{"formula": "triclinic In5Al2As7", "sg": "P1", "case": "Fe_Al center (site 2 of 2), 1/4 substitution", "xc": "PBEsol", "remark": "doubtful: the moment doesn't fit the electron count, so bands are partly filled on this k-mesh", "net magnetic moment of the simulation cell (spin only) [μB]": 4.111, "highest spin magnetic moment among all atomic sites [μB]": 3.024}
{"formula": "tetragonal Pt2NiZn", "sg": "I4/mmm", "case": "(100) slab, 7.8 Å slab", "xc": "r2SCAN", "workfunction [eV]": 5.03}